We ran PBEsol ΔSCF on r2SCAN+rVV10 geometries on a surface Mo atom (bonded to 10 Mo, and to Cl of the adsorbate; level with the adsorbate-free surface's top heavy atom; one of 6 alike) beside reacted WOCl4 (split into Cl3OW (on Mo) and Cl (on Mo)) on adsorbate-free Mo (110) facet (areal coverage of 0.89 per square nanometer) (remark: its lab check passed, but had no case like this; other products may be lower) and found that its core-level Mo 3d5/2 binding energy (from the Fermi level, calibrated to one measured line) is 227.72 eV and its core-level Mo 3d5/2 binding-energy shift (relative to the substrate's own line) is -0.18 eV.